Computed values

monoclinic zirconium(IV) oxide, Tc atom occupying a Zr lattice site, charge -3, spin 1, about C1 symmetry, nucleus: O with 3 Zr at 2.06 to 2.14 Å, 3.06 Å from the atom with the most spin | r2SCAN on HSE06 geometries (remark: this charge is never the stable one; the ground state is unsure) | ¹⁷O nuclear quadrupole coupling e²Qq/h 1.08 MHz | Voronoi spin population of the atom 0.011 electrons
monoclinic hafnium(IV) oxide [P2_1/c], Cu-Si pair (Cu_i–Si_Hf), charge 0, spin 1/2, about C1 symmetry, nucleus: O with 1 Cu at 2.08 Å and 3 Hf at 2.11 to 2.17 Å, 2.08 Å from the atom with the most spin | PBEsol on HSE06 geometries (remark: the sign means little, as η is near 1) | ¹⁷O nuclear quadrupole coupling e²Qq/h -2.07 MHz
cubic yttrium sesquioxide [Ia-3], Bi atom occupying an Y lattice site, charge -1, spin 1/2, on the Y site with 6 O at a mean 2.28 Å, about C3 symmetry, nucleus: O with 3 Y at 2.20 to 2.30 Å and 1 Bi at 2.37 Å, 2.37 Å from the atom with the most spin, mean of 3 alike | r2SCAN on HSE06 geometries (remark: this charge is never the stable one) | ¹⁷O nuclear quadrupole coupling e²Qq/h -2.23 MHz | Voronoi spin population of the atom 0.059 electrons
α-aluminum(III) oxide, F-Ca pair (F_O–Ca_Al), charge -1, spin 1/2, about C1 symmetry, nucleus: O with 4 Al at 1.82 to 2.04 Å, 2.03 Å from the atom with the most spin | r2SCAN on HSE06 geometries (remark: this charge is never the stable one) | ¹⁷O nuclear quadrupole coupling e²Qq/h 2.34 MHz | Voronoi spin population of the atom 0.099 electrons
HfSiO4 (hafnium(IV) silicate) [I4_1/amd], Si-Si pair (Si_Hf–Si_Hf), charge +2, spin 1, about C1 symmetry, nucleus: O with 1 Si at 1.59 Å and 1 Hf at 2.08 Å, 3.07 Å from the atom with the most spin | r2SCAN on HSE06 geometries | ¹⁷O nuclear quadrupole coupling e²Qq/h -3.08 MHz | Voronoi spin population of the atom 0.045 electrons
anatase titanium(IV) oxide [I4_1/amd], Y-Al pair (Y_Ti–Al_Ti), charge -1, spin 1/2, about Cs symmetry, nucleus: O with 3 Ti at 1.92 to 2.00 Å, 2.69 Å from the atom with the most spin, mean of 2 alike | HSE06 (remark: this charge is never the stable one; the sign means little, as η is near 1) | ¹⁷O nuclear quadrupole coupling e²Qq/h -1.17 MHz | asymmetry of the EFG tensor 0.99
wurtzite ZnO [P63mc], Ag on Zn's site next to a vacancy of Zn, charge +1, spin 1, about C1 symmetry, nucleus: O with 1 Ag at 1.89 Å and 2 Zn at 1.92 to 1.93 Å, 3.67 Å from the atom with the most spin | r2SCAN on HSE06 geometries (remark: the ground state is unsure) | ¹⁷O nuclear quadrupole coupling e²Qq/h -9.35 MHz | Voronoi spin population of the atom -0.001 electrons
bixbyite In2O3 [Ia-3], Zr on In's site next to a vacancy of In, charge -1, spin 1/2, on the In site with 6 O at a mean 2.18 Å and the In site with 6 O at a mean 2.19 Å, about C1 symmetry, nucleus: O with 3 In at 2.16 to 2.30 Å, with the most spin | r2SCAN on HSE06 geometries (remark: this charge is never the stable one) | ¹⁷O nuclear quadrupole coupling e²Qq/h -12.3 MHz | Voronoi spin population of the atom 0.788 electrons
MgO [Fm-3m], B on Mg's site next to N on O's site, charge -1, spin 1/2, about Cs symmetry, nucleus: O with 5 Mg at 1.95 to 2.05 Å, 2.81 Å from the atom with the most spin | r2SCAN on HSE06 geometries (remark: this charge is never the stable one) | ¹⁷O nuclear quadrupole coupling e²Qq/h 1.66 MHz | Voronoi spin population of the atom 0.036 electrons
ordered Hf0.5Zr0.5O2 [Pc], W-Ga pair (W_Hf–Ga_Hf), polar orthorhombic phase, Hf and Zr in alternate (001) planes, charge -2, spin 3/2, about C1 symmetry, nucleus: O with 1 Zr at 2.11 Å, 1 Hf at 2.12 Å and 1 W at 2.12 Å, 2.12 Å from the atom with the most spin | r2SCAN on HSE06 geometries (remark: the sign means little, as η is near 1) | ¹⁷O nuclear quadrupole coupling e²Qq/h 1.98 MHz
alpha-quartz SiO2 [P3221], Hf on Si's site next to S on O's site, charge -1, spin 1/2, about C1 symmetry, nucleus: O with 2 Si at 1.60 to 1.64 Å, 3.46 Å from the atom with the most spin | r2SCAN on HSE06 geometries (remark: this charge is never the stable one) | ¹⁷O nuclear quadrupole coupling e²Qq/h -5.00 MHz | Voronoi spin population of the atom 0.068 electrons